With HISS, we obtain for Ba on Hf's site in monoclinic HfO2 (space group P21/c) (net spin 1 μB at charge +1 and 0 μB at charge 0) a mass-weighted displacement ΔQ between the charge states (+1/0) of 2.99 amu^½ Å and a largest displacement of an atom between the charge states (+1/0) of 0.29 Å. Calculations on an In atom (neighbours O at 2.19, 2.21, 2.21, 2.22 and 2.23 Å; H at 1.78 Å; nearest metal In at 3.11 Å; 1.78 Å from the defect) at an O vacancy holding one H (charge -1; as H on metal; the missing O was bonded to 3 In and 1 Ga; nearest metals Ga at 1.3 Å, In at 1.7 Å, In at 2.6 Å, In at 2.6 Å and In at 3.7 Å) in amorphous In-Ga oxide (In:Ga = 3:1) with HSE06 on r2SCAN geometries (remark: such values missed their lab check, which had only other elements; a learned potential made the glass; metals trap two of the electrons, and in HSE06 such forms are almost never as stable as charge +1) yield a quadrupole coupling C_Q of ¹¹⁵In of -276 MHz and a field-gradient asymmetry η of 0.35. Calculations on the reaction OH* + triazole → C2H2N3* + H2O (triazole = 1,2,4-triazole) on a-Al₂O₃ with an OH site density of 7.2 sites/nm² (1.11 nm² cell) with r2SCAN+rVV10 (remark: this method missed its lab check on barriers; a lower path may exist; includes a surface proton's move; one patch of a glass that a learned potential made; other bonds change too; the slab has a lower form) yield an activation barrier (from the adsorbed state) of 1.05 eV. With a collision-limit estimate on PBE0-D3(BJ), we obtain for the gas-phase reaction Cu(iPr-amd)2 → Cu(iPr-amd) + iPr-amd (iPr-amd: N,N'-diisopropylacetamidinato) (remark: not checked against measurements) a log10 of an upper bound on the high-pressure rate constant in s⁻¹ (200 °C) of -9.1, a log10 of an upper bound on the high-pressure rate constant in s⁻¹ (300 °C) of -3.8 and a log10 of an upper bound on the high-pressure rate constant in s⁻¹ (400 °C) of 0.0. With PBEsol, we obtain for the band of the C-H stretch of CH3 bonded to N (mixed with the symmetric C-H stretch of CH3 bonded to N; the 3rd highest in wavenumber of 3 such; 2 modes per cell) at the reacting site after the step N-H* + HfCp(NMe2)3 → N-Hf(C5H5)(NMe2)2* + HNMe2 on β-Si3N4(0001) with 6.0 NH2 and 6.0 NH per nm² (1.5 nm² cell) (remark: the product may have lower forms) a mean length of the stretching bonds of 1.114 Å. With optB88-vdW//rev-vdW-DF2, we obtain for the reaction of adsorbed cyclo[C(C(C)(CH₃))CHCHC(CH)CHCH] with adsorbed O to adsorbed cyclo[C(C(C)(CH₃))CHCHC(C)CHCH] and OH on Ru(10-11) (remark: not checked against measurements) a reaction energy (each species adsorbed separately) of 0.47 eV. With optB88-vdW//rev-vdW-DF2, we obtain for N₂O adsorbed on CH₂CHCH₂-precovered Ir(111) with 2.9 CH₂CHCH₂ per nm² (1.03 nm² cell) (remark: the same calculation in rev-vdW-DF2 missed its lab check on clean surfaces) an adsorption energy (negative if bound) of -0.95 eV and a change in adsorption energy from the clean surface (positive if weaker) of -0.36 eV. With r2SCAN molecular dynamics, we obtain for the recoil ejection of H from the surface of Si0.5Ge0.5(100), with OH on each dimer's Si and H on its Ge, on alternate sides of the row (kick along the outward normal to the H atom, which has 1 H-O bond to the surface and is outermost, 1.22 nm² cell at 0 K) (remark: not checked against measurements; from the kinematics of one elastic head-on hit from behind, so not a sputtering threshold) a minimum He ion energy to give the threshold recoil of 7.94 eV, a minimum Ne ion energy to give the threshold recoil of 28.2 eV, a minimum Ar ion energy to give the threshold recoil of 53.1 eV, a minimum Kr ion energy to give the threshold recoil of 109 eV, a minimum Xe ion energy to give the threshold recoil of 169 eV and a minimum electron energy to give the threshold recoil of 2.34 keV. With PBEsol, we obtain for C on Al's site in zinc-blende AlAs (space group F-43m) (charge -1) (remark: from a small supercell, whose images affect the defect strongly) a distance from C to As (the 4 nearest As) of 2.18 Å and a stretching force constant between C and As (the 4 nearest As) of 3.2 eV/Å². Calculations on the reaction O-H* + InMe2(dmp) → O-InMe(dmp)* + CH4 (first ligand exchange; dmp = 3-dimethylaminopropyl) on hydroxylated β-Ga2O3(010), with 5.8 terminal OH and 5.8 bridging OH per nm² (1.37 nm² cell) with r2SCAN+rVV10 yield a H-C distance at the transition state (a bond that the reaction forms) of 1.55 Å, a In-O distance at the transition state (a bond that the reaction forms) of 3.33 Å, a O-H distance at the transition state (a bond that the reaction breaks) of 1.13 Å, a In-C distance at the transition state (a bond that the reaction breaks) of 2.46 Å and a lower bound on the transition state's imaginary frequency of 494 cm-1. With r2SCAN on HSE06 geometries, we obtain for the vacancy–arsenic complex (V(Si)–As(Si)) in Si (charge 0, spin 1/2, about Cs symmetry, nucleus: Si with 4 Si at 2.36 Å, 5.92 Å from the atom with the most spin, mean of 2 alike) a net spin on the atom (in its Voronoi cell) of 0.016 electrons. With B3LYP-D4/C-PCM with 12 explicit outer waters, we obtain for Cd(C₃H₄N₂)(H₂O)₅²⁺ (aq) (octahedral, singlet, ligand bound by 1 ring N, protonated at ring N; ligand, in any protonation state: pyrazole) a mean bond length from Cd to the ligand's ring N of 2.301 Å, a mean bond length from Cd to water of 2.372 Å, a number of hydrogen bonds donated to the outer waters of 11 and a number of hydrogen bonds accepted from the outer waters of 5. With r2SCAN+rVV10, we obtain for one Ar atom in borosilicate glass with four B to 15 Si (modelled as Si30B8O72) (at one cell's bottleneck, in a ring of 6 Si, 2 B and 8 O atoms, centred 2.02 Å from the nearest atom of the undisturbed glass, closest contact Ar to O 2.57 Å) (remark: not checked against measurements; the glass is a bond-switching model) a barrier to permeation (highest point of the easiest path through the glass, relative to the free gas) of 1.26 eV, a barrier to diffusion (highest point of the easiest path through the glass, relative to the lowest site) of 1.52 eV and a zero-point correction to the barrier to permeation of 0.02 eV. With a collision-limit estimate on ωB97M(2)//PBE0-D3(BJ), we obtain for the gas-phase reaction HfHCl3 → HfHCl2 + Cl (remark: not checked against measurements) a log10 of an upper bound on the high-pressure rate constant in s⁻¹ (200 °C) of -40.3, a log10 of an upper bound on the high-pressure rate constant in s⁻¹ (300 °C) of -30.3 and a log10 of an upper bound on the high-pressure rate constant in s⁻¹ (400 °C) of -23.2. With r2SCAN + Boltzmann transport with a constant mean free path, we obtain for Sn₃Sr₅ (space group I4/mcm) (r2SCAN structure) (remark: this method missed its lab check; the structure isn't fully relaxed; its Fermi surface is small, so slight doping could change this greatly) an apparent carrier density from the size of the mean Hall coefficient at 295 K of 0.0536 ×10²² cm⁻³ and a Hall mobility at 295 K per nm of mean free path of 3.25 cm²/(V s). Calculations on anatase TiO2 with 1 Ca for Ti and 1 O vacancy in 12 formula units (lowest arrangement found, stress-free, space group Cm, the ideal anatase cell's axes a ≤ b, single domain at 0 K and fixed strain) with r2SCAN+rVV10 with PBEsol's Born charges and ε∞ (remark: this method missed its lab check) yield a permittivity between fields of ±1 MV/cm (along b) of 54.5, a polarization induced by 1 MV/cm (along b) of 4.74 μC/cm² and an energy density stored at 1 MV/cm (along b) of 2.34 J/cm³. With r2SCAN + harmonic transition-state theory, we obtain for O vacancy near the amorphous SiO₂/amorphous InGaZnO₄ interface (model 2) (3.2 Å into the amorphous InGaZnO4 from interface 1, total charge +2, reaction: H in the O vacancy + H on a nearby anion → the vacancy + H2) (remark: one path at one site in one model; the products have a lower arrangement; the end differs between HSE06 and r2SCAN; only H's modes are counted, with one too many at the saddle; no tunnelling; not checked against measurements) a kinetic isotope effect on the reverse rate, hydrogen over deuterium (at 125 °C) of 1.0 and a kinetic isotope effect on the reverse rate, hydrogen over deuterium (at 400 °C) of 1.0. With r2SCAN with semicore states, we obtain for an O atom (bonded to 2 In and 1 Ga at 1.84 to 2.17 Å) in a-InGaZnO₄ (cooling rate 270 K/ps) (defect-free, quenched sample 6) (remark: such values missed their lab check; a learned potential made the glass) a quadrupole coupling C_Q of ¹⁷O of 4.81 MHz. Calculations on the gas-phase reaction HfCpCl3 + Si(OH)(NH2)3 → Hf(OSi(NH2)3)Cl3 + CpH (second reactant: a molecular model of a silanol on nitride; surface modeled: silicon nitride) with ωB97M-V//ωB97X-D3(BJ) (remark: not checked against measurements; another of the model's groups binds in the highest saddle, which may lie too low) yield an activation enthalpy at 298 K (from separated reactants, singlet path) of 15.3 kJ/mol. With r2SCAN+rVV10, we obtain for polar orthorhombic (Pca21) ZrO₂ with Pb on 3.12% of the cation sites and compensating vacancies on 1.56% of the O sites (stress-free, one quasi-random Zr31PbO63 cell, single domain, axis 1 the long one and 3 along the polarization as counted from fluorite) a clamped-ion piezoelectric constant e33 of 0.65 C/m², an internal-strain part of the piezoelectric constant e33 of -2.21 C/m² and a clamped-ion elastic constant C33 of 409 GPa. With B3LYP-D4/C-PCM, we obtain for the first transition state in the aqueous oxidation of the Ge-Si bond of GeH2(SiH3)-SiH3 (a cluster model of SiGe) by HO2⁻ (2 further explicit waters, etchant at 1 mol/L, multistep oxidation; at this point: Si-O forms) (remark: the vibrations don't confirm a saddle) a Ge-Si distance (bond to the leaving group) of 2.384 Å and a magnitude of the imaginary frequency of 29 cm-1. Calculations on silicon replacing rhodium at the intrinsic stacking fault on the (111) plane in Rh (space group Fm-3m) with r²SCAN (remark: this method missed its lab check) yield a change in the fault energy per 1% of sites (estimated for a dilute random solution) of -9.4 mJ/m². With binary-encounter-Bethe (BEB) theory on Hartree-Fock orbitals with an ωB97M-V threshold, we obtain for gaseous [Cu(iPr-amd)]2 (name: (N,N'-diisopropylacetamidinato)copper dimer) (remark: not checked against measurements; its ionization threshold is unsure; Hartree-Fock's electronic state may differ from DFT's) a total electron-impact ionization cross section at 8 eV of 0.304 Å², a total electron-impact ionization cross section at 10 eV of 1.02 Å², a total electron-impact ionization cross section at 12 eV of 2.07 Å², a total electron-impact ionization cross section at 15 eV of 5.56 Å², a total electron-impact ionization cross section at 20 eV of 15.8 Å² and a total electron-impact ionization cross section at 30 eV of 32.1 Å². With ωB97M-V//r2SCAN+rVV10, we obtain for the etch reaction AlF3(s) + THF(g) → AlF3(THF)(g) of bulk AlF3 (space group R-3c) (remark: only r2SCAN+rVV10 has a lab check's verdict) an overall reaction energy per atom removed of 1.51 eV. With B2GP-PLYP-D3(BJ)//ωB97X-D3(BJ), we obtain for ion-pair production in the gas phase (e + SiH₂BrI → SiH₂Br⁺ + I⁻ + e) (remark: not checked against measurements) a thermochemical threshold energy at 0 K of 7.91 eV. Calculations on an unsupported (100) nanosheet comprising 8 cationic layers of t-ZrO₂ (P42/nmc) (indexed on a 3.6 × 3.6 × 5.2 Å cell, with 3 × (O replaced by NH) on each face per 37 Å² cell) with r2SCAN+rVV10 (remark: not checked against measurements; it may have no barrier to the lower form; sensitive to the arrangement of H; only metastable) yield a mean bond length in cation layer 1 (counted from the face with the higher vacuum level) of 2.156 Å, a mean bond length in cation layer 2 (counted from the face with the higher vacuum level) of 2.160 Å, a mean bond length in cation layer 3 (counted from the face with the higher vacuum level) of 2.188 Å, a mean bond length in cation layer 4 (counted from the face with the higher vacuum level) of 2.175 Å, a mean bond length in cation layer 5 (counted from the face with the higher vacuum level) of 2.167 Å and a mean bond length in cation layer 6 (counted from the face with the higher vacuum level) of 2.195 Å. With r2SCAN+rVV10, we obtain for the reaction HBr(g) → HBr(surface, split or whole) on initially bare bixbyite In2O3(111), after adsorbing 3.4 HBr per nm² (1.78 nm² cell) (remark: not checked against measurements) a mean reaction energy (from zero up to this coverage) of -2.30 eV and a mean reaction energy (from 1.7 per nm² up to this coverage) of -1.70 eV. Calculations on a Si atom (bonded to 4 O at 1.59 to 1.64 Å; bonded to the added O; 0.5 Å into the amorphous SiO2 from the interface) at interstitial O (charge -2; 0.6 Å into the amorphous SiO2 from the interface) in a stack of (100)-oriented orthorhombic HfO₂ on amorphous SiO₂ with r2SCAN ΔSCF on HSE06 geometries (remark: atoms' shifts narrowly missed their lab check; one small model of the interface; the frozen core made Si's shifts 12% too large in test molecules) yield a core-level Si 2p binding-energy shift (relative to the mean line inside the amorphous SiO2 without the defect) of -1.79 eV. With PBEsol + dilute-defect thermodynamics with r2SCAN vibrations, we obtain for nickel on the aluminum site (Ni(Al)) in Al₃Ni₅ (space group Cmmm) (site of multiplicity 2 and symmetry mmm, with the a axis shorter than b) (remark: not checked against measurements) a log10 of the equilibrium concentration per lattice site at 400 °C (stoichiometric crystal) of -4.0, a log10 of the equilibrium concentration per lattice site at 400 °C (0.2 at.% excess Al) of -5.3 and a log10 of the equilibrium concentration per lattice site at 400 °C (0.2 at.% excess Ni) of -2.7. With harmonic transition-state theory on optB88-vdW//rev-vdW-DF2, we obtain for the reaction AlH3* + RhCl3* → AlH3Cl* + RhCl2* on Al/Rh-terminated RhAl(110) (remark: the same calculation in rev-vdW-DF2 missed its lab check on barriers; no saddle, as the path falls straight to the products) a log10 of the forward rate constant in s⁻¹ (200 °C, per site at unit coverages) of 13.0, a log10 of the forward rate constant in s⁻¹ (300 °C, per site at unit coverages) of 13.1, a log10 of the forward rate constant in s⁻¹ (400 °C, per site at unit coverages) of 13.1 and a log10 of the backward rate constant in s⁻¹ (300 °C, per site at unit coverages) of 3.5. With r²SCAN, we obtain for wurtzite-structure ZnO with 33.3% of its cation sites occupied by Be (stress-free, one quasi-random Zn32Be16O48 cell, uniform polarization reversal through the layered hexagonal structure) (remark: not checked against measurements) a switching barrier of 205.0 meV per formula unit, an energy of the reversed state relative to the start, with the dopants left in place of 0.2 meV per formula unit and a spontaneous polarization (half the charge switched along c) of 95.1 μC/cm². With transition-state theory on rev-vdW-DF2//r2SCAN+rVV10, we obtain for the reaction Mo(PhEt)2 → Mo(PhEt)* + PhEt* (Mo(PhEt)2 = bis(ethylbenzene)molybdenum) at a full inhibitor layer of 3-hexyne (bound by hexyne → C6H9* + ½ H2; 2.8 per nm²), less one molecule per cell, on clean TiN(100) (1.78 nm² cell, gas at 10 Pa) (remark: not checked against measurements; a by-product's leaving isn't counted; a structure isn't fully relaxed; from a constrained structure, not a true saddle; other bonds change too; the inhibitors move aside, over an unknown barrier; with estimated vibrations) a log10 of the net rate per site in s⁻¹, ignoring competing reactions (150 °C) of -12.9, a log10 of the net rate per site in s⁻¹, ignoring competing reactions (250 °C) of -10.8 and a log10 of the net rate per site in s⁻¹, ignoring competing reactions (350 °C) of -9.6.